Computed values

With r²SCAN+rVV10, we obtain for the rhombohedral ordered Ga0.5Al0.5Sb0.5As0.5(01-18) surface (No. 160) a specific surface energy of 0.75 J m-2.
Calculations on Tl_Mg in forsterite (dimagnesium silicate) with the study of a defect (r²SCAN, against HSE06's band edges) yield a defect formation energy at mid-gap under the most favorable growth conditions of 1.87 eV.
Calculations on the (101) surface of Zr2Co3Ge4 (Cmce) with DFT (r2SCAN) yield a specific surface energy of 1.40 J m-2.
With r²SCAN, with faces that a learned potential relaxed and DFT didn't, we obtain for orthorhombic zinc tantalum nitride (Zn2TaN3) (No. 36) a 5 nm particle formation energy from slabs optimized with a machine learning potential rather than DFT of -0.512 eV/atom.